Computed values

Task: estimate the HSE06@PBE result for a two-dimensional crystal of WMo2S2Se4 (Cm, No. 8) (1 layer).
Answer: IP 5.52 eV